With r2SCANh, we obtain for AcBiO₆Ra₂ (R3̄) a net magnetization of 0.0 μB/atom.

Calculations on ordered KBr₀.₅Cl₀.₅ (R3m) with HSEsol yield a net magnetization of 0.0 μB/atom.

Calculations on HgNi₂Te₃ (P3̄m1) with r2SCAN+rVV10 yield a net magnetization of 0.0 μB/atom.

With r2SCAN meta-GGA, we obtain for tetragonal EuO₄V (I4₁/amd) (remark: the magnetic order is undecided) a net magnetization of 1.0 μB/atom.

With r2SCAN+rVV10, we obtain for Ag₃NbSe₄ (P4̄3m) a net magnetization of 0.0 μB/atom.

Calculations on Co₄Ge₄V₅ (I4̄2m) with r2SCAN meta-GGA yield a net magnetization of 0.1 μB/atom.

With r2SCAN+U, we obtain for Fe₂O₄Sr (R3̄m) a net magnetization of 0.0 μB/atom.

Calculations on Ba₂FeMgO₆ (Fm3̄m) with r2SCAN meta-GGA yield a net magnetization of 0.2 μB/atom.